{"formula": "Y-substituted wurtzite AlN (33.3% cation-site substitution)", "case": "cell and ions relaxed to zero stress, single Al₃₂Y₁₆N₄₈ SQS cell", "xc": "PBEsol", "remark": "the same calculation in r2SCAN+rVV10 missed its lab check", "thickness-extensional coupling factor squared, k_t² [%]": 15.7}
{"formula": "gaseous SnFI", "case": "name: fluoroiodotin", "xc": "ωB97X-D3(BJ)", "R_Sn–F [Å]": 1.940, "R_Sn–I [Å]": 2.668, "F–Sn–I valence angle [°]": 97}